Computed values

compound; symmetry; theory; result; experiment
Rh3SnB; Pm-3m; DFT-r2SCAN; "ρ 10.47 g cm⁻³; E_coh 5.55 eV per atom; electronic density of states at the Fermi level N(EF) 0.30 per eV per atom"; -
UZrC2; R-3m; DFT-r2SCAN; "ρ 10.25 g cm⁻³; signed distance to the hull of all other phases (positive above) 10 meV/atom; E_coh 7.23 eV per atom; electronic density of states at the Fermi level N(EF) 0.55 per eV per atom"; -
Th5CoSb3; P63/mcm; r2SCAN+rVV10; "ρ 10.61 g cm⁻³; signed distance to the hull of all other phases (positive above) -9 meV/atom; E_coh 5.80 eV per atom; electronic density of states at the Fermi level N(EF) 0.75 per eV per atom"; -
CaIrSn; P4/nmm; r2SCAN+rVV10; "ρ 8.53 g cm⁻³; signed distance to the hull of all other phases (positive above) 28 meV/atom; E_coh 5.03 eV per atom; electronic density of states at the Fermi level N(EF) 0.46 per eV per atom"; -
Sn3WO6; P1; DFT-r2SCAN; "ρ 6.64 g cm⁻³; signed distance to the hull of all other phases (positive above) 99 meV/atom; E_coh 5.16 eV per atom"; -
SnS2; P21/c; r2SCAN+rVV10; "ρ 3.41 g cm⁻³; signed distance to the hull of all other phases (positive above) 129 meV/atom; E_coh 3.60 eV per atom"; "SnS2 (P-3m1): cohesive energy = 3.49 eV per atom (heats of formation); SnS2 (α): density = 4.5 g/cm³"
ThPtSn; F-43m; r2SCAN+rVV10; "ρ 11.68 g cm⁻³; signed distance to the hull of all other phases (positive above) -90 meV/atom; E_coh 6.47 eV per atom"; -
Mg(OH)F; Pnma; r2SCAN+rVV10; "ρ 2.85 g cm⁻³; signed distance to the hull of all other phases (positive above) -5 meV/atom; E_coh 4.63 eV per atom"; Mg(OH)F (phase not stated): density = 2.743 g/cm³ (X-ray density, X-ray cell volume)
YHf4N4; I4/m; DFT-r2SCAN; "ρ 11.75 g cm⁻³; signed distance to the hull of all other phases (positive above) 81 meV/atom; E_coh 7.11 eV per atom; electronic density of states at the Fermi level N(EF) 0.28 per eV per atom"; -
In3GaO6; R3; r2SCAN+rVV10; "ρ 7.19 g cm⁻³; signed distance to the hull of all other phases (positive above) 37 meV/atom; E_coh 4.74 eV per atom"; -
ZrAl4C4; P-3m1; DFT-r2SCAN; "ρ 3.86 g cm⁻³; signed distance to the hull of all other phases (positive above) 20 meV/atom; E_coh 6.00 eV per atom; electronic density of states at the Fermi level N(EF) 0.08 per eV per atom"; -
MgHg3Se4; I-42m; r2SCAN+rVV10; "ρ 6.93 g cm⁻³; signed distance to the hull of all other phases (positive above) 36 meV/atom; E_coh 2.38 eV per atom"; -
TiCo4Ga3; I4/mmm; DFT-r2SCAN; "ρ 8.53 g cm⁻³; signed distance to the hull of all other phases (positive above) 5 meV/atom; E_coh 4.36 eV per atom; electronic density of states at the Fermi level N(EF) 0.28 per eV per atom"; -
CaLaCoNbO6; Pc; r2SCAN+U; "ρ 5.71 g cm⁻³; signed distance to the hull of all other phases (positive above) -6 meV/atom"; -
Y3PtAg2; P-3m1; DFT-r2SCAN; "ρ 8.25 g cm⁻³; signed distance to the hull of all other phases (positive above) 14 meV/atom; E_coh 4.63 eV per atom; electronic density of states at the Fermi level N(EF) 0.50 per eV per atom"; -
Sc4S3; R-3m; DFT-r2SCAN; "ρ 3.45 g cm⁻³; signed distance to the hull of all other phases (positive above) 27 meV/atom; E_coh 5.35 eV per atom; electronic density of states at the Fermi level N(EF) 0.44 per eV per atom"; -
YVO3; Pnma; DFT-r2SCAN; "ρ 5.56 g cm⁻³; E_coh 6.77 eV per atom"; -
V2ZnC; P63/mmc; DFT-r2SCAN; "ρ 6.31 g cm⁻³; signed distance to the hull of all other phases (positive above) 6 meV/atom; E_coh 5.04 eV per atom; electronic density of states at the Fermi level N(EF) 0.42 per eV per atom"; -
layered perovskite Rb2MgF4; -; DFT-r2SCAN; "ρ 3.98 g cm⁻³; E_coh 4.33 eV per atom"; -
PbTa3S6; P63/mcm; r2SCAN+rVV10; "ρ 7.29 g cm⁻³; signed distance to the hull of all other phases (positive above) -44 meV/atom; E_coh 5.85 eV per atom; electronic density of states at the Fermi level N(EF) 0.26 per eV per atom"; -
HfNi2Si3; I4/mmm; DFT-r2SCAN; "ρ 6.93 g cm⁻³; signed distance to the hull of all other phases (positive above) 211 meV/atom; E_coh 5.39 eV per atom; electronic density of states at the Fermi level N(EF) 0.51 per eV per atom"; -
Zn3In2Te6; R3; r2SCAN+U; "ρ 5.57 g cm⁻³; signed distance to the hull of all other phases (positive above) 19 meV/atom"; -
CaFe2O4-type SrIn2O4; -; r2SCAN+rVV10; "ρ 6.88 g cm⁻³; signed distance to the hull of all other phases (positive above) -80 meV/atom; E_coh 4.98 eV per atom"; -
Ca2Pt2In; C2/c; DFT-r2SCAN; "ρ 8.59 g cm⁻³; signed distance to the hull of all other phases (positive above) -33 meV/atom; E_coh 4.57 eV per atom; electronic density of states at the Fermi level N(EF) 0.32 per eV per atom"; -
YVFe11; Imm2; DFT-r2SCAN; "ρ 7.24 g cm⁻³; signed distance to the hull of all other phases (positive above) 27 meV/atom; E_coh 4.65 eV per atom; electronic density of states at the Fermi level N(EF) 0.43 per eV per atom"; -
Cd2SnGeP4; I-4; DFT-r2SCAN; "ρ 4.68 g cm⁻³; signed distance to the hull of all other phases (positive above) 4 meV/atom; E_coh 3.02 eV per atom"; -
MgZn2O3; Imm2; DFT-r2SCAN; "ρ 4.76 g cm⁻³; signed distance to the hull of all other phases (positive above) 47 meV/atom; E_coh 4.23 eV per atom"; -
Sc2In2N; R-3m; DFT-r2SCAN; "ρ 5.83 g cm⁻³; signed distance to the hull of all other phases (positive above) 105 meV/atom; E_coh 4.58 eV per atom; electronic density of states at the Fermi level N(EF) 0.57 per eV per atom"; -
Th7Ni3; P63mc; DFT-r2SCAN; "ρ 11.54 g cm⁻³; signed distance to the hull of all other phases (positive above) -3 meV/atom; E_coh 5.81 eV per atom; electronic density of states at the Fermi level N(EF) 1.08 per eV per atom"; -
Pd5GeSb; P63cm; DFT-r2SCAN; "ρ 10.74 g cm⁻³; signed distance to the hull of all other phases (positive above) 33 meV/atom; E_coh 4.28 eV per atom; electronic density of states at the Fermi level N(EF) 0.48 per eV per atom"; -
LaY2TaO7; Cmcm; r2SCAN+rVV10; "ρ 6.74 g cm⁻³; signed distance to the hull of all other phases (positive above) -30 meV/atom; E_coh 7.52 eV per atom"; -
V5Ge3; P63/mcm; DFT-r2SCAN; "ρ 6.85 g cm⁻³; signed distance to the hull of all other phases (positive above) 39 meV/atom; E_coh 4.76 eV per atom; electronic density of states at the Fermi level N(EF) 0.69 per eV per atom"; -